{"compound": "amorphous silicon oxycarbide with 9% C and no H (modelled as Si42C10O64)", "system": "reaction Si-C + HBr → Si-Br + H-C of one molecule with one Si-C bond, mean over 3 typical bonds", "method": "rev-vdW-DF2 on r²SCAN+rVV10 geometries", "remark": "the same calculation in r2SCAN+rVV10 missed its lab check on reaction energies; the glass is a bond-switching model", "reaction energy (from the free gas and the empty glass, negative if favourable) [eV]": 1.22}
{"compound": "α-cristobalite SiO2(101) with 4.9 single silanols per nm², after adding 4.9 HCl per nm²", "system": "one impact of a neutral 25 eV Ar atom, normal incidence, impact parameter 1.69 Å to H (0.7 Å above the top) and 1.79 Å to O (at the top), slab at 0 K, at the instant of peak force on the projectile", "method": "r²SCAN+rVV10 on r²SCAN geometries", "remark": "not checked against measurements; one trajectory, not a mean", "potential energy (relative to the slab at rest and the projectile far away) [eV]": 13.82}
{"compound": "Al2O3 film on the Si(001) substrate", "system": "O atom (bonded to 3 Al at 1.70 to 1.95 Å; 3.8 Å from the defect's centre; 2.8 Å into the amorphous Al2O3 from the interface) at interstitial H (charge -1; 0.9 Å into the Si from the interface) in a stack", "method": "r²SCAN ΔSCF on HSE06 geometries", "remark": "atoms' shifts narrowly missed their lab check; one small model of the interface", "core-level O 1s binding-energy shift (relative to the mean line inside the amorphous Al2O3 without the defect) [eV]": -0.45}
{"compound": "interstitial F in amorphous Ga-Zn-O with an Ga/Zn atomic ratio of 5/1", "method": "HISS", "remark": "a learned potential made the glass; not checked against measurements; a lower hop is often missed; one hop doesn't show how mobile it is", "standard deviation over sites of the lowest single-hop barrier (charge -1, F moves to another place) [eV]": 0.34}
{"compound": "polar o-Hf0.5Zr0.5O2 co-doped with cation-site Sc (3.12%) and anion-site H (1.56%)", "system": "stress-free, single Zr16Hf15ScO63H special quasirandom structure, collective polarization reversal through the nonpolar tetragonal intermediate", "method": "r²SCAN+rVV10", "mean travel of the anions relative to the cations [Å]": 0.569, "effective charge of an anion over its travel [e]": -1.93}
{"compound": "β-Si3N4(0001) slab terminated by 6.0 OH and 6.0 NH per square nanometer of surface", "system": "surface O atom (bonded to Si, and to W of the adsorbate; accepting 2 H bonds from N; 0.1 Å below the adsorbate-free surface's top heavy atom) beside intact adsorbed WF6, surface coverage 0.67 nm⁻²", "method": "HSE06 ΔSCF on r²SCAN+rVV10 geometries", "remark": "its lab check passed, but had no case like this; the surface is metastable, as it has a lower form; a bond of the surface opens", "core-level O 1s binding energy (from the vacuum level of the adsorbate-free surface, calibrated to one measured line) [eV]": 537.16}
{"compound": "Ir(cod)Cp adsorbed on Ir(211) precovered with 5.5 H per nm²", "system": "1.82 nm² cell, cod: 1,5-cyclooctadiene", "method": "r²SCAN+rVV10//rev-vdW-DF2", "remark": "the same calculation in rev-vdW-DF2 missed its lab check on clean surfaces", "formation energy (against Ir(cod)Cp(g)) [eV]": -3.00, "change in adsorption energy from the clean surface (positive if weaker) [eV]": 1.59}
{"compound": "Si", "space_group": "#227", "system": "Re on Si's site at the perfect screw dislocation, Burgers vector 1/2⟨110⟩, line along ⟨110⟩, core structure: glide set, reconstructed with a double period, one defect per 15.4 Å of line", "method": "DFT-r2SCAN", "remark": "this method missed its lab check", "binding energy to the dislocation (positive if they attract, charge -1) [eV]": 0.86, "binding energy to the dislocation (positive if they attract, charge 0) [eV]": 0.90}
{"compound": "Ge(100)-p(2×2) (clean, buckled dimers)", "system": "band of the C-H stretch of CH3 bonded to C (one mode per cell) at the reacting site after the step Hf(NEtMe)4 → Hf(NEtMe)3* + NEtMe*, slab model with a cell area of 1.3 nm²", "method": "DFT-PBEsol", "remark": "another conformer than in r2SCAN+rVV10; the product may have lower forms", "harmonic wavenumber [cm-1]": 2990}
{"compound": "zinc-blende GaP", "system": "Os-on-Ga substitution (Os_Ga), charge +1, atom: P with 1 Os at 2.27 Å and 3 Ga at 2.41 Å, 2.3 Å from the defect", "method": "DFT-r2SCAN", "Bader charge of P (ground state) [e]": -0.54, "change in the Bader charge of P (from the perfect crystal) [e]": 0.26}
{"compound": "GeO2 on Ge(001)", "system": "Ge atom (bonded to 1 H at 1.53 Å and 3 Ge at 2.40 to 2.46 Å; 0.9 Å into the Ge from the interface) in a stack", "method": "DFT-HSE06", "remark": "one small model of the interface", "intrinsic-atomic-orbital (IAO) charge of Ge (ground state) [e]": 0.02}
{"compound": "an N vacancy near the interface of SiO2 on the polar faces of GaN", "system": "0.7 Å into the GaN from interface 2, the N face, (000-1), of GaN against SiO2, at a site bonded to 3 Ga + 1 Si", "method": "HISS", "remark": "one site in one model; the defect moves or rebonds away from this site; the same calculation in HSE06 missed its lab check", "effective correlation energy U (charge +1) [eV]": 4.34, "effective correlation energy U (charge 0) [eV]": -1.55}